DFT results

PBEsol+DMFT gives the Ni2LaGeSb (1 1 0) surface (space group P4/nmm) (t_film = 4.3 Å) a long-time d-shell moment in the paramagnet (maximum over sites) of 0.106 μ_B, a largest instantaneous d-shell magnetic moment of 1.006 μ_B and a mass enhancement factor of 1.276.